1. [HfF(OH)4(H2O)]− in water, octahedral, singlet: B3LYP-D4/C-PCM with 12 explicit outer waters mean distance from hafnium to the coordinated fluorine atoms 2.083 Å, mean Hf–O(hydroxo) distance 2.075 Å, Hf–water bond distance (avg.) 2.306 Å, no. of H-bonds donated to outer H₂O 6, number of HOH···solute hydrogen bonds from the outer waters 7